We ran r2SCAN+rVV10 on Pca2₁ Hf0.5Zr0.5O2 with 6.25% Ba on cation sites, compensated by vacancies on 3.12% of O sites (clamped to the polar phase's (001) plane at -2% biaxial strain, in its own lowest orientation, one quasi-random Hf15Zr15Ba2O62 cell) and found that its mean Bader charge of Ba is 1.53 e, its mean Bader charge of Hf is 2.72 e, its mean Bader charge of Zr is 2.67 e and its mean Bader charge of O is -1.35 e.